3C-silicon carbide (space group F-43m), carbon-site indium, charge +2, 3 unpaired electrons, no free-carrier scattering, 1e20 defects/cm³; HSE06 (partly with r²SCAN force constants) + T-matrix and Boltzmann transport (remark: the same calculation in r2SCAN missed its lab check on dopants that give free carriers; the defect's scattering is probably a little low; leaves out scattering by the defect's spin or reorientation; from a small supercell, whose images affect the defect strongly); defect contribution to the mean phonon scattering rate at 2 THz 3.9 ns⁻¹; defect contribution to the mean phonon scattering rate at 3 THz 890 ns⁻¹; defect contribution to the mean phonon scattering rate at 4 THz 35 ns⁻¹; defect contribution to the mean phonon scattering rate at 6 THz 46 ns⁻¹; defect contribution to the mean phonon scattering rate at 8 THz 160 ns⁻¹; defect contribution to the mean phonon scattering rate at 12 THz 150 ns⁻¹
monoclinic gallium(III) oxide, gallium-site germanium, tetrahedral Ga site, charge +1, no free-carrier scattering, 1e20 defects/cm³; HSE06 (partly with r²SCAN force constants) + T-matrix and Boltzmann transport (remark: the same calculation in r2SCAN missed its lab check on dopants that give free carriers; the defect's scattering is probably a little low; the longest shear waves are probably too slow); defect contribution to the mean phonon scattering rate at 1 THz 0.029 ns⁻¹
aluminum nitride, aluminum-site tungsten, charge +1, 2 unpaired electrons, no free-carrier scattering, 1e20 defects/cm³; r²SCAN + T-matrix and Boltzmann transport (remark: this method missed its lab check on dopants that give free carriers; the defect's scattering is probably a little low; leaves out scattering by the defect's spin or reorientation); defect contribution to the mean phonon scattering rate at 2 THz 67 ns⁻¹; defect contribution to the mean phonon scattering rate at 3 THz 180 ns⁻¹; defect contribution to the mean phonon scattering rate at 4 THz 300 ns⁻¹; defect contribution to the mean phonon scattering rate at 6 THz 82 ns⁻¹; defect contribution to the mean phonon scattering rate at 8 THz 88 ns⁻¹; defect contribution to the mean phonon scattering rate at 12 THz 90 ns⁻¹
cubic boron arsenide, boron-site titanium, neutral, 1 unpaired electron, Ti relaxed off the site, like an interstitial beside a vacancy, 1e20 defects/cm³; HSE06 (partly with r²SCAN force constants) + T-matrix and Boltzmann transport (remark: the same calculation in r2SCAN missed its lab check; leaves out scattering by the defect's spin or reorientation; rough, as its electronic state depends on the k-points); defect contribution to the mean phonon scattering rate at 1.5 THz 2.6 ns⁻¹; defect contribution to the mean phonon scattering rate at 2 THz 16 ns⁻¹; defect contribution to the mean phonon scattering rate at 3 THz 190 ns⁻¹; defect contribution to the mean phonon scattering rate at 4 THz 140 ns⁻¹; defect contribution to the mean phonon scattering rate at 6 THz 150 ns⁻¹; defect contribution to the mean phonon scattering rate at 8 THz 120 ns⁻¹
C (space group Fd-3m), Zn on C's site, charge -2, no free-carrier scattering, 1e20 defects/cm³; r²SCAN + T-matrix and Boltzmann transport (remark: this method missed its lab check on dopants that give free carriers); defect contribution to the mean phonon scattering rate at 4 THz 1.6 ns⁻¹; defect contribution to the mean phonon scattering rate at 6 THz 23 ns⁻¹; defect contribution to the mean phonon scattering rate at 8 THz 720 ns⁻¹; defect contribution to the mean phonon scattering rate at 12 THz 78 ns⁻¹; defect contribution to the mean phonon scattering rate at 16 THz 120 ns⁻¹; defect contribution to the mean phonon scattering rate at 24 THz 110 ns⁻¹
BN (space group F-43m), Zr on B's site, charge +1, no free-carrier scattering, 1e20 defects/cm³; PBEsol (partly with r²SCAN force constants) + T-matrix and Boltzmann transport (remark: the same calculation in r2SCAN missed its lab check on dopants that give free carriers; the defect's scattering is probably a little low; from a small supercell, whose images affect the defect strongly); defect contribution to the mean phonon scattering rate at 3 THz 9.6 ns⁻¹; defect contribution to the mean phonon scattering rate at 4 THz 410 ns⁻¹; defect contribution to the mean phonon scattering rate at 6 THz 100 ns⁻¹; defect contribution to the mean phonon scattering rate at 8 THz 68 ns⁻¹; defect contribution to the mean phonon scattering rate at 12 THz 120 ns⁻¹; defect contribution to the mean phonon scattering rate at 16 THz 130 ns⁻¹
aluminum arsenide, aluminum-site titanium, charge +1, no free-carrier scattering, 1e20 defects/cm³; HSE06 (partly with r²SCAN force constants) + T-matrix and Boltzmann transport (remark: the same calculation in r2SCAN missed its lab check on dopants that give free carriers; the defect's scattering is probably a little low); defect contribution to the mean phonon scattering rate at 0.5 THz 0.030 ns⁻¹; defect contribution to the mean phonon scattering rate at 1 THz 0.53 ns⁻¹; defect contribution to the mean phonon scattering rate at 1.5 THz 3.3 ns⁻¹; defect contribution to the mean phonon scattering rate at 2 THz 15 ns⁻¹; defect contribution to the mean phonon scattering rate at 3 THz 59 ns⁻¹; defect contribution to the mean phonon scattering rate at 4 THz 50 ns⁻¹
bixbyite In2O3 (space group Ia-3), Sc on In's site, C2-symmetric In site, neutral, 1e20 defects/cm³; r²SCAN + T-matrix and Boltzmann transport (remark: this method missed its lab check); defect contribution to the mean phonon scattering rate at 0.5 THz 0.0060 ns⁻¹; defect contribution to the mean phonon scattering rate at 1 THz 0.091 ns⁻¹; defect contribution to the mean phonon scattering rate at 1.5 THz 0.45 ns⁻¹; defect contribution to the mean phonon scattering rate at 2 THz 1.5 ns⁻¹; defect contribution to the mean phonon scattering rate at 3 THz 8.9 ns⁻¹; defect contribution to the mean phonon scattering rate at 4 THz 27 ns⁻¹
indium(III) phosphide, indium-site bismuth, neutral, 1e20 defects/cm³; HSE06 (partly with r²SCAN force constants) + T-matrix and Boltzmann transport (remark: the same calculation in r2SCAN missed its lab check; from a small supercell, whose images affect the defect strongly); defect contribution to the mean phonon scattering rate at 0.5 THz 0.29 ns⁻¹; defect contribution to the mean phonon scattering rate at 1 THz 9.5 ns⁻¹; defect contribution to the mean phonon scattering rate at 1.5 THz 170 ns⁻¹; defect contribution to the mean phonon scattering rate at 2 THz 65 ns⁻¹; defect contribution to the mean phonon scattering rate at 3 THz 31 ns⁻¹
gallium(III) arsenide, arsenic-site fluorine, neutral, F relaxed off the site, like an interstitial beside a vacancy, 1e20 defects/cm³; PBEsol (partly with r²SCAN force constants) + T-matrix and Boltzmann transport (remark: the same calculation in r2SCAN missed its lab check); defect contribution to the mean phonon scattering rate at 0.5 THz 0.16 ns⁻¹; defect contribution to the mean phonon scattering rate at 1 THz 3.4 ns⁻¹; defect contribution to the mean phonon scattering rate at 1.5 THz 61 ns⁻¹; defect contribution to the mean phonon scattering rate at 2 THz 58 ns⁻¹; defect contribution to the mean phonon scattering rate at 3 THz 69 ns⁻¹; defect contribution to the mean phonon scattering rate at 4 THz 170 ns⁻¹